DFT results

According to r2SCAN+rVV10, Y2Sc2ZrP3 (P212121, no. 19) has a volume of 20.0 Å^3/atom.
At the DFT-r2SCAN level, MgCu2Ag (Fm-3m, no. 225) shows a crystal density of 7.40 g/cc, an E_hull (compound itself excluded from the hull) of 114 meV atom⁻¹, a cohesive energy of 3.08 eV atom⁻¹ and a total DOS at the Fermi energy of 0.29 per eV per atom.
At the DFT-r2SCAN level, Ca2TiSe4 (P2/c) shows an E_form of -1.82 eV atom⁻¹.
According to PET-OMat, harmonic, on a structure that the potential relaxed and DFT didn't, Bi2CrSbS6 (P21/m, no. 11) has a lowest Γ-point optical phonon frequency from a machine-learned potential (negative if imaginary) of 19 1/cm, a MLIP highest zone-center phonon frequency without the non-analytical correction of 334 1/cm, a MLIP-predicted frequency of the softest cell-doubling mode (negative for an unstable mode) of 9 1/cm, a frequency of the most unstable phonon mode with a machine-learned interatomic potential (negative, or 0 if all modes are stable) of 0 1/cm, a phonon ω_max (MLIP) of 335 1/cm and an average phonon frequency from a machine-learning interatomic potential of 173 1/cm.
According to a photovoltaic cell's simulation (drift-diffusion, with HSE06's gap and AMSET on r2SCAN's bands), In13P11S3 (P3) (light: lamp, lifetime: 1, gap: HSE06, bands: semilocal) has a η_cell under lamp irradiation of 26.9 %, an open-circuit voltage under lamp illumination of 0.75 V, an I_sc per watt of incident lamp light of 466 mA/W and a fill factor (FF) under the lamp of 77 %.
At the DFT-r2SCAN level, Mn3PtS6 (C2/m) shows a volume of 18.8 Å^3/atom.
According to DFT-r2SCAN, K2RuO2 (I4/mmm, no. 139) has a crystal density of 3.22 g/cc, a cohesive energy of 3.73 eV atom⁻¹ and a total DOS at the Fermi energy of 0.233 per eV per atom.
According to r2SCAN+rVV10, TcCCl7 (P-1, no. 2) has an E_form of -0.65 eV atom⁻¹.